Simulation summary

Compound & Symmetry & Case & Method & Result \\
\hline
orthorhombic InAl2Sb3 & Cmc21, No. 36 & H at an interstitial site (H(i)) & r²SCAN, against HSE06's band edges & position of the defect's donor level below E_CBM 0.85 eV; acceptor ionization energy 0.47 eV; deepest defect energy level (above the VBM or below the CBM, whichever is closer) 0.47 eV; H⁺ interstitial formation energy at the valence band edge 1.45 eV \\
tetragonal Co5Ge & P4/mmm, No. 123 & H at an interstitial site (H(i)) & r2SCAN & binding energy for single-H insertion -0.35 eV; ΔV_rel(H_i) -0.9 Å^3; change in total magnetic moment of the cell on adding one H atom -1.95 μ_B; loss of net moment upon insertion of a single hydrogen atom 1.95 μ_B \\